First-principles data

LDA run on Sn3SiO8 (C2, #5), on the lattice of SiGe3O8 finished: calculated smallest direct gap = 1.932 eV
GW (G0W0 from PBE) run on SrTiO3 (Pm, #6), on the lattice of BaTiO3 finished: calculated smallest direct gap = 4.242 eV; vs lab value: unstrained SrTiO3 (cubic perovskite, Pm-3m): smallest direct gap = 3.75 eV (Γ-Γ)
HSE06 run on In2AlSb2As (Imm2, #44), on the lattice of In2GaSb2As finished: calculated smallest direct gap = 0.736 eV
HSE06 run on ScGaN2 (R-3m, #166) finished: calculated smallest direct gap = 2.434 eV
HSE06@PBE run on GeSiO4 (C2/m, #12) finished: calculated smallest direct gap = 6.338 eV
r2SCAN run on TaNbO5 (Pmc2_1, #26), -4.5% uniaxial strain along [100] finished: calculated smallest direct gap = 2.339 eV
GLLB-SC run on HfTiO4 (P-4m2, #115), at 9 GPa finished: calculated smallest direct gap = 4.516 eV
r2SCAN0 run on In3PAsSb (P3m1, #156) finished: calculated smallest direct gap = 0.820 eV